B2GP-PLYP-D3(BJ)//ωB97X-D3(BJ) predicts that the gas-phase dissociation CoMe(CO)4 → CoMe(CO)3 + CO (remark: not checked against measurements; a ground state's spin is unsure) has a bond dissociation energy at 0 K of 1.75 eV.

HSE06 on r2SCAN+rVV10 geometries gives HfO2 in the antipolar Pbca structure, dual-substituted on the cation sublattice with 12.5% Ga and 12.5% Nb (stress-free, one quasi-random Hf24Ga4Nb4O64 cell) (remark: not checked against measurements) a highest filled level relative to the polar Pca21 phase's (aligned at the anions) of -0.11 eV and a lowest empty level relative to the polar Pca21 phase's (aligned at the anions) of -0.12 eV.

rev-vdW-DF2 on r2SCAN+rVV10 geometries predicts that the reaction Si-O + NH3 → Si-NH2 + H-O of one molecule with one Si-O bond in PSG with a 1:8 P:Si atomic ratio (modeled as Si32P4O74) (at one 1.65 Å bond picked for a low transition state, with the attacked Si bonded to 4 O, and the leaving O to 1 P and 1 Si at an angle of 153° to the bond) (remark: not checked against measurements; the glass is a bond-switching model) has an energy of the molecule beside the bond before it reacts (relative to the free gas and the empty glass) of -0.57 eV.

transition-state theory on r2SCAN+rVV10 gives the reaction OH* + HexSH → C6H13S* + H2O (HexSH = hexanethiol) on OH-terminated amorphous SiO2 (4.1 OH nm⁻²) (1.45 nm² cell, gas at 10 Pa) (remark: this method missed its lab check on sticking probabilities; one patch of a glass that a learned potential made; the slab has a lower form) a log10 of the net rate per site in s⁻¹, ignoring competing reactions (150 °C) of -9.2, a log10 of the net rate per site in s⁻¹, ignoring competing reactions (250 °C) of -7.7, a log10 of the net rate per site in s⁻¹, ignoring competing reactions (350 °C) of -6.7 and a log10 of the net rate per site in s⁻¹, ignoring competing reactions (450 °C) of -5.9.

ωB97X-D3(BJ) gives gaseous Ga(OH)2 (name: dihydroxogallium) a Hirshfeld charge on the Ga atom of 0.45 e, a Hirshfeld charge on each hydroxo ligand of -0.23 e, a Hirshfeld spin population on the Ga atom of 0.71 and a Hirshfeld spin population on each hydroxo ligand of 0.14.

HSE06 on r2SCAN geometries predicts that an O atom (bonded to 2 In, 1 Ga and 1 Zn; 3.67 Å from the defect) at interstitial H (charge +1; as a hydroxyl; nearest metals Ga at 2.5 Å, In at 2.7 Å, Ga at 2.8 Å, Zn at 2.8 Å and In at 2.9 Å) in amorphous In-Ga-Zn oxide (In:Ga:Zn = 2:2:1) (remark: such values missed their lab check; a learned potential made the glass) has a quadrupole coupling C_Q of ¹⁷O of 2.97 MHz.

rev-vdW-DF2 gives a (210) slab of cubic IrAl in No. 221 (outer planes as cut: Ir/Al/Ir/Al at depths of 0.0/0.7/1.3/2.0 Å) (remark: not checked against measurements) a surface energy (at mid-range chemical potentials) of 2.8 J/m2, a surface energy (Al-poor limit) of 2.5 J/m2 and a surface energy (Al-rich limit) of 3.1 J/m2.

r2SCAN+rVV10 gives SiMe3(NHSiMe3) adsorbed on bare cubic TaN(100), distorted (coverage 0.65 per nm², reacted: split into SiC3H10N (on Ta) and SiC3H9 (on Ta), 1 Si-N bond opened) (remark: this method missed its lab check; the thin slab distorts; the surface is metastable, as it has a lower form; other products may be lower) a reactive adsorption energy from the gas (negative if exothermic) of -1.99 eV.